DFT results

| Compound | Functional | Lattice constant a [Å] | lab value |
|---|---|---|---|
| antifluorite Mg$_2$Pb | PBEsol | 6.835 | a = 6.836 Å (antifluorite, 298 K) |